| Crystal | Space group | System | Theory | Remark | Result |
|---|---|---|---|---|---|
| ZnIn2SnP4 | I-42m | - | r²SCAN | - | energy given off on taking up O2 6.40 eV per molecule; mass that the first step takes up as O2 23.8 % |
| SnSiTe3 | P-31m | - | r2SCAN+rVV10 | - | energy given off on taking up O2 8.79 eV per molecule; mass that the first step takes up as O2 6.0 % |
| GaAlTe3 | Cc | - | r2SCAN+rVV10 | - | energy given off on taking up O2 9.60 eV per molecule; mass that the first step takes up as O2 3.3 % |
| RbInTe2 | I4/mcm | - | r2SCAN+rVV10 | - | energy given off on taking up O2 4.54 eV per molecule; mass that the first step takes up as O2 5.3 % |
| Zn2TeSe | R3m | - | r2SCAN+rVV10 | the crystal is unstable | energy given off on taking up O2 4.77 eV per molecule |
| CdP2 | Pna21 | - | r²SCAN | - | energy given off on taking up O2 6.37 eV per molecule; mass that the first step takes up as O2 21.4 % |
| CaAg2Te2 | P-3m1 | - | r2SCAN+rVV10 | the crystal is unstable | energy given off on taking up O2 5.65 eV per molecule |
| Sc2Se2S | C2/m | - | r2SCAN+rVV10 | the crystal is unstable | energy given off on taking up O2 6.72 eV per molecule |
| BiSbTe | Pnma | - | HSEsol | the crystal is unstable | energy given off on taking up O2 4.78 eV per molecule |
| In2SnSe | I-42d | - | r2SCAN+rVV10 | the crystal is unstable | energy given off on taking up O2 6.65 eV per molecule |
| GaAlSb2 | R3m | - | HSEsol | - | energy given off on taking up O2 10.20 eV per molecule |
| 2H-CuCrO2 | - | species: O2 | r²SCAN | - | energy given off on taking up O2 2.34 eV per molecule; mass that the first step takes up as O2 5.4 % |